Simulation summary

orthorhombic In₃BSb₄ [No. 38] was studied in DFT-PBEsol, where its density of states N(E) averaged over approximately EF ± 0.2 eV equals 0.112 states/eV per atom.
hexagonal Hf₃Rh₂PdAl₃ [No. 189] was studied in SCAN, where its density of states N(E) averaged over approximately EF ± 0.2 eV equals 0.454 states/eV per atom.